crystal	space group	functional	G [GPa]	Young's modulus [GPa]
Ta6W	R-3	DFT (PBEsol)	75	203
Ca6GaN5	P63/mcm	DFT (r2SCAN)	34	89
HfGeSe3	Pnma	r²SCAN+rVV10	16	40
La2NBr	P63/mmc	DFT (r2SCAN)	39	99
LiGeTe2	P-1	DFT (r2SCAN)	11	29
GeSi2As3	Cm	r²SCAN+D4	25	61
Zr3Bi2Te	Cmcm	DFT (r2SCAN)	60	148
LaGeBi	Cmcm	DFT (r2SCAN)	39	97
LiPbCoO4	Imma	r²SCAN+U	59	148
Mg2Zn3SeS4	Imm2	DFT (r2SCAN)	28	73
ThAl3	P63/mmc	DFT (r2SCAN)	46	117
SrPtGe3	I4mm	DFT (r2SCAN)	39	102
K2ZnSe2	Ibam	r²SCAN+rVV10	12	30
Ca2Rh3Sb	R-3m	DFT (PBEsol)	53	138
Ca2ZnAs2	Cmc21	DFT (r2SCAN)	33	82
V4O7	P-1	DFT (r2SCAN)	88	233